We ran r²SCAN, from the optical spectrum on YNiSn in P-62m and found that its plasma energy of the free electrons is 2.85 eV.
When K2Ta2WO9 in Cm is calculated with at 0 K, r²SCAN, the largest clamped Pockels coefficient r is 85.57 pm/V, the clamped n³r in the best direction is 966.1 pm/V and the largest clamped n³r over the permittivity along the field is 12.88 pm/V.